Simulation summary

[DFT-PBE] YPbPS (P4/mmm), +2.4% biaxial strain in the (001) plane, other dimensions held (remark: without LO-TO splitting): top optical phonon = 196 cm-1
[DFT (LDA)] MgInP2C2 (Pmm2, No. 25): energy of formation = 0.36 eV/atom
[PW91] cubic LaAlO3 (Pm-3m), +2% biaxial strain in the (111) plane: theoretical smallest direct gap = 3.489 eV; vs experimental value: unstrained LaAlO3 (perovskite, R-3c): band gap = 5.6 eV
[DFT (LDA)] Ag2Cu2PF (P4mm): density of states within about 0.2 eV of the Fermi level = 0.102 states/eV per atom
[SevenNet-0 (machine-learned potential)] Ba2RuPbO6 (P4/mmm), +2.4% uniaxial strain along [100]: volume = 15.5 Å³/atom
[DFT (LDA)] HfSnSe2Te2, 2D sheet, +4% in-plane uniaxial strain perpendicular to the shortest lattice vector: theoretical band gap = 0.00 eV
[DFT-PBEsol] intermetallic MnRhNiSn (F-43m, No. 216): density of states within about 0.2 eV of the Fermi level = 0.737 states/eV per atom, mean Fermi velocity = 4.068 10⁵ m/s, spin polarisation near the Fermi level = -31.37 %, largest spin moment on one atom = 3.585 μB
[GW (G₀W₀@PBE)] MoSTe (R3m, No. 160), ε_biax = -2.4% in the (0001) plane, all other strains zero: theoretical band gap = 0.84 eV